Calculations on the etch step (*Si)2SiF2 + HF(g) → (*Si)SiF3 + *SiH (HF breaking the Si-Si back bond; once the site has reacted with 1 HF) on Si(111) with a full layer of H, one on each top Si atom (surface unit cell of 1.15 nm²) with transition-state theory on ωB97M-V//r2SCAN+rVV10 with a CCSD(T) cluster correction (remark: r2SCAN+rVV10 missed its lab check on barriers) yield a base-10 logarithm of the forward rate per unoccupied site in s⁻¹, from the gas at 1 Torr, 25 °C of -19.6, a base-10 logarithm of the forward rate per unoccupied site in s⁻¹, from the gas at 1 Torr, 250 °C of -10.1, a base-10 logarithm of the forward rate per unoccupied site in s⁻¹, from the gas at 1 Torr, 600 °C of -5.0, a log10(k/s⁻¹) from the adsorbed state at 25 °C of -13.8 and a log10(k/s⁻¹) from the adsorbed state at 250 °C of -3.0. With transition-state theory on HSE06-D3(BJ)//r2SCAN+rVV10, we obtain for the etch step (*O)3SiH + HF(g) → (*O)3SiF + H2(g) (HF replacing H) on α-cristobalite SiO2(101) with 4.9 Si-H per nm² (1.63 nm² supercell) (remark: r2SCAN+rVV10 missed its lab check on barriers) a log10 of the forward rate per vacant site (s⁻¹) from the gas at a reactant partial pressure of 1 Torr and 25 °C of -18.9, a log10 of the forward rate per vacant site (s⁻¹) from the gas at a reactant partial pressure of 1 Torr and 250 °C of -9.5, a log10 of the forward rate per vacant site (s⁻¹) from the gas at a reactant partial pressure of 1 Torr and 600 °C of -4.4, a log10(k/s⁻¹) for barrier crossing from the adsorbed state at 25 °C of -13.3 and a log10(k/s⁻¹) for barrier crossing from the adsorbed state at 250 °C of -2.4. With transition-state theory on r2SCAN+rVV10, we obtain for the reaction SiHCl3(g) → SiCl3* + H* (dissociative adsorption) at the two atoms of one dimer (bare Ge and bare Ge) on clean Si(001)-(2×1) (surface cell area 2.36 nm²) (remark: this method missed its lab check on barriers) a log10 of the rate in s⁻¹ per unoccupied site for gas-phase reactant at 1 Torr crossing the barrier at 400 °C of -0.2, a log10 of the rate in s⁻¹ per unoccupied site for gas-phase reactant at 1 Torr crossing the barrier at 600 °C of 0.2, a log10 of the rate in s⁻¹ per unoccupied site for gas-phase reactant at 1 Torr crossing the barrier at 800 °C of 0.4, a log10 of the rate in s⁻¹ per unoccupied site for gas-phase reactant at 1 Torr crossing the barrier at 1000 °C of 0.7, a log10(k/s⁻¹) from the adsorbed state at 400 °C of 7.7 and a log10(k/s⁻¹) from the adsorbed state at 600 °C of 8.6. Calculations on the reaction SbH3(g) → SbH2* + H* (dissociative adsorption) at two bonded surface atoms (bare Ge and bare Ge) on otherwise H-covered Ge(110) (1.36 nm² cell) with transition-state theory on RPBE//r2SCAN+rVV10 (remark: r2SCAN+rVV10 missed its lab check on barriers) yield a log10 of the rate in s⁻¹ per unoccupied site for gas-phase reactant at 1 Torr crossing the barrier at 300 °C of -3.4, a log10 of the rate in s⁻¹ per unoccupied site for gas-phase reactant at 1 Torr crossing the barrier at 400 °C of -2.5 and a log10 of the rate in s⁻¹ per unoccupied site for gas-phase reactant at 1 Torr crossing the barrier at 500 °C of -1.9. Calculations on the etch step (*N)2GeF2 + H2O(g) → (*N)GeF2(OH) + *NH (H2O breaking the Ge-N back bond; once the site has reacted with 1 HF; Ge in place of the reacting Si atom; the site also has a dative bond to *NH2) on β-Si$_{3}$N$_{4}$(0001) with surface group densities of 6.0 nm⁻² for NH$_{2}$ and 6.0 nm⁻² for NH (1.50 nm² supercell) with transition-state theory on r2SCAN+rVV10 (remark: this method missed its lab check on barriers; a higher saddle may lie on the way) yield a log10 of the forward rate per vacant site (s⁻¹) from the gas at a reactant partial pressure of 1 Torr and 25 °C of -6.6, a log10 of the forward rate per vacant site (s⁻¹) from the gas at a reactant partial pressure of 1 Torr and 250 °C of -3.2, a log10 of the forward rate per vacant site (s⁻¹) from the gas at a reactant partial pressure of 1 Torr and 600 °C of -1.2, a log10(k/s⁻¹) for barrier crossing from the adsorbed state at 25 °C of -6.0, a log10(k/s⁻¹) for barrier crossing from the adsorbed state at 250 °C of 1.9 and a log10(k/s⁻¹) for barrier crossing from the adsorbed state at 600 °C of 6.0. With transition-state theory on rev-vdW-DF2//r2SCAN+rVV10, we obtain for the reaction CH3(g) + H* → CH4(g) (abstraction by a radical) at a surface C atom on H-covered 4H-SiC(000$\bar{1}$) (surface cell area 0.98 nm²) (remark: r2SCAN+rVV10 missed its lab check on barriers) a log10 of the rate in s⁻¹ per unoccupied site for gas-phase reactant at 1 Torr crossing the barrier at 1100 °C of 4.1, a log10 of the rate in s⁻¹ per unoccupied site for gas-phase reactant at 1 Torr crossing the barrier at 1350 °C of 4.2 and a log10 of the rate in s⁻¹ per unoccupied site for gas-phase reactant at 1 Torr crossing the barrier at 1600 °C of 4.3.